First-principles data

## free-standing HfO₂ slab (parent phase: tetragonal P42/nmc, orientation: (101), cation layers: 6), indexed on a 3.6 × 3.6 × 5.2 Å cell, bare, doped with 1 Mg for Hf and 1 O vacancy per 45 Å² cell, dopants in the outermost cation layer
one-shot HSE06 on r²SCAN+rVV10 orbitals and geometries results
remark: the same calculation in r2SCAN+rVV10 missed its lab check; includes the doped film's leaving its phase; includes the doped film's leaving its phase with the dopants in the middle
segregation energy from the film's middle (negative if favorable): -0.852 eV per Mg